We ran PBE on ordered Hf0.25Ti0.75N (No. 12) (biaxially strained by -1.2% in the (100) plane) and found that its cell volume per atom is 10.0 A^3/atom.

We ran r2SCAN on ZrTiN2 (P4/mmm) and found that its cell volume per atom is 11.0 A^3/atom.

We ran PBEsol on ScTaCdAs (Pmmn) and found that its cell volume per atom is 20.0 A^3/atom.

When Cd2HgTe3 (No. 20) is calculated with Stillinger-Weber (force field), the cell volume per atom is 33.9 A^3/atom.